{"compound": "2H-WS2", "system": "Ag at an interstitial site", "method": "HSE06", "remark": "a lower state may be missing; a less sure level; may be too deep; less sure for a partly filled d or f shell; this method missed its lab check", "transition level above valence band (+1/0) [eV]": 1.40, "transition level below conduction band (+1/0) [eV]": 0.19}
{"compound": "an O vacancy in amorphous Ga-Zn oxide (Ga:Zn = 2:1)", "system": "168-atom sample no. 2", "method": "r2SCAN + transition-state theory", "remark": "a learned potential made the glass; not checked against measurements", "log10 of the defect's diffusivity in cm²/s (at 100 °C, Fermi level at the conduction band minimum, with trapping at charge 0)": -22.4, "log10 of the defect's diffusivity in cm²/s (at 200 °C, Fermi level at the conduction band minimum, with trapping at charge 0)": -17.5, "log10 of the defect's diffusivity in cm²/s (at 300 °C, Fermi level at the conduction band minimum, with trapping at charge 0)": -14.3, "log10 of the defect's diffusivity in cm²/s (at 400 °C, Fermi level at the conduction band minimum, with trapping at charge 0)": -12.1}
{"compound": "α-Al2O3", "system": "substitutional Fe impurity at the Al site", "method": "HSE06", "remark": "less sure for a partly filled d or f shell; the host's gap may be too narrow; this method missed its lab check", "transition level above valence band (+2/+1) [eV]": 0.50, "transition level below conduction band (+2/+1) [eV]": 7.61, "transition level above valence band (+1/0) [eV]": 1.14, "transition level below conduction band (+1/0) [eV]": 6.97, "transition level above valence band (0/-1) [eV]": 4.22, "transition level below conduction band (0/-1) [eV]": 3.89}
{"compound": "amorphous Si3N4 with 4.3 NH2 and 4.3 NH per nm²", "system": "H2O adsorbed on a full inhibitor layer of hexafluoroacetylacetone (enol) (bound by Hhfac + NH2* → C5HO2F6* + NH3; 1.7 per nm²), 1.16 nm² cell", "method": "r2SCAN+rVV10", "remark": "one patch of a glass that a learned potential made; the slab has a lower form", "shortest distance from the molecule's H to the surface's N [Å]": 2.25, "shortest distance from the molecule's O to the surface's H [Å]": 2.20, "net Bader charge of the adsorbed molecule [e]": -0.01}
{"compound": "non-crystalline In–Ga–Zn oxide with [In]:[Ga]:[Zn] = 2:1:2", "system": "O atom (bonded to 1 In, 1 Ga and 2 Zn; 2.81 Å from the defect) at an O vacancy holding one H (charge -1; as H on metal; the missing O was bonded to 1 In, 1 Ga and 1 Zn; nearest metals Ga at 1.8 Å, Zn at 2.0 Å, In at 2.5 Å, Zn at 3.0 Å and Zn at 3.3 Å)", "method": "r2SCAN", "remark": "such values missed their lab check; a learned potential made the glass; it may ionize in a larger cell; metals trap two of the electrons, and in HSE06 such forms are almost never as stable as charge +1; includes a lasting rearrangement of the glass", "quadrupole coupling C_Q of ¹⁷O [MHz]": -1.70, "field-gradient asymmetry η": 0.89}
{"compound": "am-InGaZnO4", "system": "Zn atom (bonded to 4 O; 2.55 Å from the defect) at an O vacancy holding one H (charge -1; as H on metal; the missing O was bonded to 1 In, 1 Ga and 1 Zn; nearest metals In at 1.6 Å, Ga at 1.7 Å, Zn at 2.5 Å, Zn at 2.7 Å and Ga at 3.7 Å)", "method": "r2SCAN", "remark": "such values missed their lab check; a learned potential made the glass; metals trap two of the electrons, and in HSE06 such forms are almost never as stable as charge +1", "quadrupole coupling C_Q of ⁶⁷Zn [MHz]": 34.5, "field-gradient asymmetry η": 0.83}
{"compound": "α-cristobalite SiO2(101) at a single-silanol coverage of 4.9 groups/nm²", "system": "etch step (*O)SnF3 + HF(g) + H2O(g) → *OH + H2O(g) + SnF4(g) (HF breaking the last Sn-O back bond, with H2O as the proton's relay; once the site has reacted with 2 HF; Sn in place of the reacting Si atom; the site also has a dative bond to *OH), 1.63 nm² cell", "method": "RPBE//r2SCAN+rVV10", "remark": "r2SCAN+rVV10 missed its lab check on barriers; a barrierless path may exist; a better way to the gas may need less; a higher saddle may lie on the way; a lower adsorbed state, with the proton already passed, may exist; a proton is already shared or passed in the adsorbed state; other bonds change too; the saddle covers only a later part of the step", "overall barrier (largest rise from any state to a later one, desorption included) [eV]": 1.61}
{"compound": "trigonal BaSi2", "system": "r2SCAN structure", "method": "HSE06 + Boltzmann transport with a constant relaxation time", "remark": "the same calculation in r2SCAN missed its lab check on Hall coefficients for a constant mean free path", "ordinary weak-field Hall coefficient at 295 K (negative if electron-like) (field along a) [×10⁻¹⁰ m³/C]": -6.54, "ordinary weak-field Hall coefficient at 295 K (negative if electron-like) (field along c) [×10⁻¹⁰ m³/C]": -9.37, "ordinary weak-field Hall coefficient at 295 K (negative if electron-like) (averaged over directions) [×10⁻¹⁰ m³/C]": -7.48}
{"compound": "the reaction CH3CH2CH2CH3* → CH3CH2CH2CH2* + H* on Ru(0001)", "method": "RPBE//rev-vdW-DF2", "remark": "the reactant is unbound in this method, so this means little", "activation barrier from the adsorbed reactant [eV]": 0.88}
{"compound": "In_4 on single-layer MoS2", "system": "lowest form found, unreacted with the surface", "method": "r2SCAN+rVV10 in VASP", "remark": "this method missed its lab check; a larger cell may hold a lower, longer shape", "binding energy per atom against free atoms (positive if bound) [eV]": 1.80}
{"compound": "gas-phase dissociative electron attachment e⁻ + Te(SMe)2 → Te(SMe) + SMe⁻", "method": "B2GP-PLYP-D3(BJ)//ωB97X-D3(BJ)", "remark": "not checked against measurements", "thermochemical threshold energy at 0 K [eV]": 0.38}
{"compound": "non-crystalline In–Ga–Zn oxide with [In]:[Ga]:[Zn] = 1:1:4", "system": "In atom (bonded to 5 O; to 6 O without the defect; 3.58 Å from the defect) at an O vacancy holding one H (charge +1; as H on metal; the missing O was bonded to 4 Zn; nearest metals Zn at 2.0 Å, Zn at 2.0 Å, Zn at 2.0 Å, Zn at 3.0 Å and Zn at 3.4 Å)", "method": "r2SCAN", "remark": "not checked against measurements; a learned potential made the glass; without the cell's charged background, about 0.2 eV higher per unit of positive charge; with the core hole its sign may differ", "initial-state In 1s binding-energy shift (relative to its element's mean in the defect-free film) [eV]": 0.29, "initial-state In 1s binding-energy shift (relative to the same atom without the defect) [eV]": 0.02}